Computed values

crystal & case & theory & remark & result \\
\hline
a Ge dangling bond (backed by three O) near the interface of GeO2 on Ge(001) & 3.7 Å into the amorphous GeO2 from interface 2, total charge 0, reaction: Ge-H + HF → Ge-F + H2 & r2SCAN+rVV10 & one path at one site in one model; not checked against measurements & initial-state energy E$_{IS}$ referenced to the isolated neutral passivated dangling bond and HF(g) -0.67 eV; transition state (TS) energy with the non-interacting neutral passivated defect and HF gas molecule as the reference 1.16 eV; final-state energy relative to the isolated neutral passivated site and gas-phase HF -0.55 eV; ΔE(∞), reactants and products each at infinite separation -0.41 eV \\
the reaction Mo((CH3)3CN)(NH)* → Mo(NH)* + (CH3)3CN* on Mo/N-terminated β-Mo2N(001) & - & optB88-vdW//rev-vdW-DF2 & this method puts whole depositions too far uphill; the program warned about an electronic state & reaction energy for separately adsorbed reactants and products 1.15 eV \\